Computed values

* 4H-SiC(11-20) with 14.9 HF nm⁻² adsorbed on the initially clean surface, removal of one surface atom as SiF3(g), cell area 1.07 nm²: HSE06//r2SCAN+rVV10 (remark: not checked against measurements; a rebuilt layer, which a real surface needn't reach; an upper bound) energy required for removal at the least strongly held site found, any ligands being taken from the surface 4.21 eV
* initially bare CoSi2(111), ending in a Si-Co-Si trilayer, after adsorbing 8.2 Br per nm², removal of one surface atom as SiBr4(g), 1.10 nm² cell: rev-vdW-DF2//r2SCAN+rVV10 (remark: not checked against measurements; an upper bound) energy required for removal at the least strongly held site found, any ligands being taken from the surface 3.46 eV